DFT results

formula, symmetry, theory, remark, result
In3GaSe4, "Pm, #6", LDA, doubtful: the gap is so narrow that the bands may be crossed or inverted, computed band-gap energy 0.10 eV
BaHfGe2Cl, Cc, PBE, -, ΔEf -0.84 eV atom⁻¹